Computed values

## reduced-density amorphous InGaZnO$_{4}$ (ρ = 5.24 g cm⁻³), Ga atom (bonded to 4 O; 3.85 Å from the defect) at an O vacancy holding one H (charge +1; as H on metal; the missing O was bonded to 1 In, 1 Ga and 1 Zn; nearest metals In at 2.1 Å, Zn at 2.4 Å, Ga at 3.3 Å, In at 3.5 Å and Zn at 3.7 Å)
LAK on r2SCAN geometries results
remark: such values missed their lab check; a learned potential made the glass; includes a lasting rearrangement of the glass
C_Q(⁷¹Ga): -17.3 MHz